Relaxed structures from a DFT study of a free-standing 1.23 nm thick (11-20) film of Cu2Al3 (P-3m1); 6 atomic layers

They can include metastable forms, forms that only their symmetry keeps from distorting, and reference structures, such as a clean host or a free molecule. Many lattices were held, and may come from another functional.

A film (18 Al and 12 Cu atoms), relaxed in PBEsol:
30
Lattice="4.9895 0 0 0 7.0949 0 0 0 25.2" pbc="T T F"
Al 0 3.547 7.267
Cu 0.73 1.166 7.441
Al 3.243 1.187 7.394
Al 1.747 5.908 7.394
Cu 4.259 5.929 7.441
Al 1.766 2.352 9.428
Al 3.223 4.743 9.428
Al 0 0 9.474
Cu 4.241 2.402 9.524
Cu 0.749 4.693 9.524
Al 3.228 1.205 11.549
Al 1.762 5.89 11.549
Cu 0.771 1.172 11.555
Al 0 3.547 11.583
Cu 4.218 5.923 11.555
Al 0 0 13.617
Cu 4.218 2.376 13.645
Cu 0.771 4.719 13.645
Al 1.762 2.342 13.651
Al 3.228 4.753 13.651
Cu 0.749 1.146 15.676
Al 0 3.547 15.726
Cu 4.241 5.949 15.676
Al 3.223 1.196 15.772
Al 1.766 5.899 15.772
Al 1.747 2.361 17.806
Cu 4.259 2.381 17.759
Cu 0.73 4.713 17.759
Al 3.243 4.734 17.806
Al 0 0 17.933

A film (18 Al and 12 Cu atoms), relaxed in r2SCAN:
30
Lattice="4.9895 0 0 0 7.0949 0 0 0 25.2" pbc="T T F"
Al 0 3.547 7.285
Cu 0.734 1.168 7.441
Al 3.249 1.183 7.396
Al 1.741 5.912 7.396
Cu 4.256 5.927 7.441
Al 1.76 2.354 9.424
Al 3.229 4.741 9.424
Al 0 0 9.474
Cu 4.23 2.4 9.529
Cu 0.76 4.695 9.529
Cu 0.783 1.17 11.553
Al 3.235 1.206 11.554
Al 0 3.547 11.587
Al 1.754 5.889 11.554
Cu 4.206 5.925 11.553
Al 0 0 13.613
Al 1.754 2.342 13.646
Cu 4.206 2.377 13.647
Cu 0.783 4.718 13.647
Al 3.235 4.753 13.646
Cu 0.76 1.147 15.671
Al 0 3.547 15.726
Cu 4.23 5.948 15.671
Al 3.229 1.194 15.776
Al 1.76 5.901 15.776
Al 1.741 2.364 17.804
Cu 4.256 2.38 17.759
Cu 0.734 4.715 17.759
Al 3.249 4.731 17.804
Al 0 0 17.915
